DFT results

rev-vdW-DF2 gives the surface reaction CN(a) → C(a) + N(a) on the Ru(0001) facet (remark: the barrier may be too low, as DFT didn't follow the whole path) a length of the breaking C-N bond in the transition state of 1.90 Å, a magnitude of the imaginary frequency at the transition state in the rigid-slab approximation of 304 cm^-1, a q_Bader(ads) at the TS of -1.17 e and a ZPE correction to the forward barrier of -0.06 eV.
rev-vdW-DF2 gives the reaction CHNH* → CH* + NH* on Al-terminated Al3Ti(110) a length of the breaking C-N bond in the transition state of 1.82 Å, a magnitude of the imaginary frequency at the transition state in the rigid-slab approximation of 468 cm^-1, a q_Bader(ads) at the TS of -2.48 e and a ZPE correction to the forward barrier of -0.09 eV.
rev-vdW-DF2 predicts that the elementary step CH3N* → CH3* + N* on the Si-terminated (011) surface of MnP-type RhSi (axes b < a < c) has a length of the breaking C-N bond in the transition state of 2.04 Å, a magnitude of the imaginary frequency at the transition state in the rigid-slab approximation of 456 cm^-1, a q_Bader(ads) at the TS of -1.16 e and a ZPE correction to the forward barrier of -0.08 eV.
rev-vdW-DF2 predicts that CH2NH2(a) → CH2(a) + NH2(a) on the molybdenum (321) surface has a length of the breaking C-N bond in the transition state of 2.08 Å, a magnitude of the imaginary frequency at the transition state in the rigid-slab approximation of 438 cm^-1, a q_Bader(ads) at the TS of -0.64 e and a ZPE correction to the forward barrier of -0.11 eV.
rev-vdW-DF2 predicts that the reaction CH2NCH* → CH2N* + CH* on Si-terminated TaSi2(10-12) (remark: the surface itself rearranges; the barrier may be far too high, as the path may not begin at the reactant's lowest pose) has a length of the breaking C-N bond in the transition state of 1.85 Å, a magnitude of the imaginary frequency at the transition state in the rigid-slab approximation of 575 cm^-1, a q_Bader(ads) at the TS of -2.37 e and a ZPE correction to the forward barrier of -0.08 eV.
rev-vdW-DF2 predicts that bond scission in CNH* to give NH* and a carbon adatom on the Si-terminated IrSi(011) facet (axes ordered b < a < c) has a length of the breaking C-N bond in the transition state of 2.20 Å, a magnitude of the imaginary frequency at the transition state in the rigid-slab approximation of 225 cm^-1, a q_Bader(ads) at the TS of -1.23 e and a ZPE correction to the forward barrier of -0.09 eV.
rev-vdW-DF2 predicts that NCCN(ads) → CCN(ads) + N(ads) on the Rh(211) surface has a length of the breaking C-N bond in the transition state of 2.10 Å, a magnitude of the imaginary frequency at the transition state in the rigid-slab approximation of 322 cm^-1, a q_Bader(ads) at the TS of -0.97 e and a ZPE correction to the forward barrier of -0.01 eV.
rev-vdW-DF2 gives the reaction CNH2* → NH2* + C* on Hf/N-terminated HfN(100) (remark: the program warned about an electronic state) a length of the breaking C-N bond in the transition state of 2.10 Å, a magnitude of the imaginary frequency at the transition state in the rigid-slab approximation of 336 cm^-1, a q_Bader(ads) at the TS of -0.72 e and a ZPE correction to the forward barrier of -0.08 eV.
rev-vdW-DF2 gives CH3N* → CH3* + N* on the Mo/N-terminated β-Mo2N(001) surface a length of the breaking C-N bond in the transition state of 1.96 Å, a magnitude of the imaginary frequency at the transition state in the rigid-slab approximation of 616 cm^-1, a q_Bader(ads) at the TS of -1.14 e and a ZPE correction to the forward barrier of -0.10 eV.
rev-vdW-DF2 gives splitting of CH3NH* into CH3* + NH* on the mixed aluminum/iridium-terminated IrAl(110) surface (remark: a lower path, on which other bonds change too, may exist) a length of the breaking C-N bond in the transition state of 2.04 Å, a magnitude of the imaginary frequency at the transition state in the rigid-slab approximation of 630 cm^-1, a q_Bader(ads) at the TS of -1.00 e and a ZPE correction to the forward barrier of -0.14 eV.
rev-vdW-DF2 predicts that the dissociation of adsorbed CH3CH(CH3)NCHCHN into adsorbed CH3CH(CH3)NCHCH and N on the Ni/Si-terminated NiSi(111) surface has a length of the breaking C-N bond in the transition state of 1.96 Å, a magnitude of the imaginary frequency at the transition state in the rigid-slab approximation of 408 cm^-1, a q_Bader(ads) at the TS of -2.68 e and a ZPE correction to the forward barrier of -0.05 eV.
rev-vdW-DF2 gives the reaction CH2NH* → CH2* + NH* on Si-terminated Mo5Si3(110) (remark: a much lower path may exist) a length of the breaking C-N bond in the transition state of 1.87 Å, a magnitude of the imaginary frequency at the transition state in the rigid-slab approximation of 525 cm^-1, a q_Bader(ads) at the TS of -1.49 e and a ZPE correction to the forward barrier of -0.09 eV.
rev-vdW-DF2 predicts that the reaction CH2N* → CH2* + N* on W(110) has a length of the breaking C-N bond in the transition state of 2.02 Å, a magnitude of the imaginary frequency at the transition state in the rigid-slab approximation of 497 cm^-1, a q_Bader(ads) at the TS of -1.52 e and a ZPE correction to the forward barrier of -0.13 eV.
rev-vdW-DF2 predicts that the reaction CH3NH2* → CH3* + NH2* on Si-terminated tetragonal MoSi2(112) has a length of the breaking C-N bond in the transition state of 2.20 Å, a magnitude of the imaginary frequency at the transition state in the rigid-slab approximation of 481 cm^-1, a q_Bader(ads) at the TS of -0.43 e and a ZPE correction to the forward barrier of -0.16 eV.
rev-vdW-DF2 gives *CH3NH2 → *CH3 + *NH2 on the Al-terminated (100) facet of RuAl a length of the breaking C-N bond in the transition state of 2.28 Å, a magnitude of the imaginary frequency at the transition state in the rigid-slab approximation of 455 cm^-1, a q_Bader(ads) at the TS of -0.74 e and a ZPE correction to the forward barrier of -0.20 eV.
rev-vdW-DF2 gives the reaction CNH* → NH* + C* on Si-terminated C49-TiSi2(021) (axes a < c < b) a length of the breaking C-N bond in the transition state of 1.84 Å, a magnitude of the imaginary frequency at the transition state in the rigid-slab approximation of 406 cm^-1, a q_Bader(ads) at the TS of -2.65 e and a ZPE correction to the forward barrier of -0.06 eV.